DFT results

In5 La1 Ru1 (P4/mmm) by r2SCAN → interband ε2 (3 eV) 13, interband ε2 (5 eV) 7.5
Ag1 B2 O4 (I-42d) by r2SCAN → elastic constant (C11) 350 GPa, elastic constant (C12) 90.4 GPa, elastic constant (C13) 97.3 GPa, elastic constant (C33) 273 GPa, elastic constant (C44) 86.4 GPa, elastic constant (C66) 69.0 GPa
Rb2KTl3Br6 (C2/m) by r2SCAN+rVV10 → volume 37 Å³/atom
F2 O6 P2 Pt1 (P-3) by r2SCAN+rVV10 → mean Bader charge (Pt) 1.87 e, mean Bader charge (P) 3.90 e, mean Bader charge (O) -1.34 e, mean Bader charge (F) -0.82 e
Cl8 In6 Mg1 (R-3) by r2SCAN + SOC → valence spin splitting 0.00 meV, valence spin splitting coefficient α 0.00 eV Å, conduction spin splitting 0.00 meV, conduction spin splitting coefficient α 0.00 eV Å
Ag1 Cl8 Na3 Tl3 (C2/m) by r2SCAN+rVV10 → nearest neighbours (Ag–Cl) 2.46 Å, nearest neighbours (Na–Cl) 2.76 Å, nearest neighbours (Tl–Cl) 3.14 Å
O3-NaScO2 (R-3m) by r2SCAN → mean Bader basin volume (Na) 7.9 Å³, mean Bader basin volume (Sc) 8.4 Å³, mean Bader basin volume (O) 15.1 Å³
β-HfF<sub>4</sub> by r2SCAN → distance to the next valence band 0.00 eV
(NH<sub>4</sub>)<sub>2</sub>Pt(C<sub>2</sub>O<sub>4</sub>)<sub>2</sub>·2H<sub>2</sub>O (P2<sub>1</sub>/c) by r2SCAN+rVV10 → energy above hull 92 meV/atom, cohesive energy 4.45 eV/atom, density 2.79 g/cm³, formation energy with spin-orbit coupling -0.897 eV/atom
Cr3 O24 P6 W1 (P1) by r2SCAN+U → electron mass (at 16° from b) 11 m_e, electron mass (at 15° from the normal to the bc plane) 20 m_e, electron mass (at 21° from [01−1]) 47 m_e
Ba2 F6 Zn1 (P2<sub>1</sub>/c) by r2SCAN shifted to the HSE06 gap → refractive index at 589 nm (at 25° from a) 1.50, refractive index at 589 nm (at 56° from c) 1.51, refractive index at 589 nm (along b) 1.51
Cs1 Mn1 S3 Th1 (Cmcm) by r2SCAN+rVV10 → states at the Fermi level per eV per atom of its element (Mn 3d) 0.54, states at the Fermi level per eV per atom of its element (Th 6d) 0.30, states at the Fermi level per eV per atom of its element (Th 5f) 0.20, states at the Fermi level per eV per atom of its element (S 3p) 0.019
Ni1 Y1 Zn11 (C2/m) by r2SCAN → resistivity times mean free path along worst axis 14.1 ×10⁻¹⁶ Ω m²
Cl5 Np1 Tl1 (C2/c) by r2SCAN+U → computed band gap 2.1 eV
Rb2 S6 Sc2 Ti1 (C2/m) by r2SCAN+rVV10 shifted to the HSE06 gap → refractive index at 589 nm (perpendicular to the ab plane) 2.41, refractive index at 589 nm (along a) 2.95, refractive index at 589 nm (along b) 2.97
C<sub>6</sub>H<sub>12</sub>MgO<sub>14</sub>P<sub>2</sub> (P-1) by r2SCAN+rVV10 → mean Bader basin volume (Mg) 4.6 Å³, mean Bader basin volume (H) 2.8 Å³, mean Bader basin volume (C) 8.6 Å³, mean Bader basin volume (P) 2.8 Å³, mean Bader basin volume (O) 15.6 Å³
Co2 Hf1 Sb2 Zr1 (Pm) by r2SCAN → formation energy -0.7 eV/atom
Cs1 Lu1 O8 Se2 (P-3) by r2SCAN → shear modulus 14.0 GPa, Young's modulus 32.5 GPa, Poisson ratio 0.16, density 4.40 g/cm³, hydrostatic bulk modulus 16.0 GPa, universal anisotropy index 0.85
B2 Co2 Ta1 (P2<sub>1</sub>/m) by r2SCAN → nearest neighbours (Co–B) 1.92 Å, nearest neighbours (Ta–B) 2.44 Å
Ir1 Rh1 Sn1 Zn1 (F-43m) by r2SCAN → mean Bader charge (Rh) -0.53 e, mean Bader charge (Ir) -1.02 e, mean Bader charge (Zn) 0.60 e, mean Bader charge (Sn) 0.95 e
Am2 O2 Se1 (P-3m1) by r2SCAN → absorption of a small sphere in water (400 to 700 nm) 2.8 μm²/μm³, absorption of a small sphere in water (700 to 1350 nm) 15 μm²/μm³
Ag2 Ca2 F7 (C2/m) by r2SCAN + SOC → orbital moments (spins along [1 0 −0.44], Ag) 0.008 μB, orbital moments (spins along b, Ag) 0.085 μB
In8 Mg3 (C2/m) by r2SCAN → formation energy -0.1 eV/atom
Ge1 La1 Ni2 (P6<sub>3</sub>/mmc) by r2SCAN → permittivity at 633 nm (ε1) -2.9, permittivity at 633 nm (ε2) 14
Sr4PbPt4O11 (P-1) by r2SCAN → bulk modulus 96 GPa
C1 Cl1 F1 Y2 (P3m1) by r2SCAN+rVV10 → formation energy -2.3 eV/atom
Mg2Zn4Ga5 (Immm) by r2SCAN → density 5.78 g/cm³
C<sub>5</sub>H<sub>8</sub>N<sub>4</sub>O<sub>2</sub> (Pca2<sub>1</sub>) by r2SCAN+rVV10 → electrons per atom (filled shells, N 2p) 3.3, band centre from the valence band top (filled shells, N 2p) -3.81 eV
Cu1 O8 P2 Sr2 (C2/m) by r2SCAN → nearest neighbours (P–O) 1.51 Å, nearest neighbours (Cu–O) 1.93 Å, nearest neighbours (Sr–O) 2.47 Å
Nd1 O4 Pd2 (I4<sub>1</sub>/a) by r2SCAN → permittivity at 633 nm (ε1) 5.1, permittivity at 633 nm (ε2) 0.82
Ag4 Au3 (Immm) by r2SCAN → mean interband ε2 from 800 to 2500 nm 18
CaMg2Cu2Ge2 (R-3m) by r2SCAN → width of hyperbolic range 0.12 eV, mean interband ε2 from 800 to 2500 nm 4.2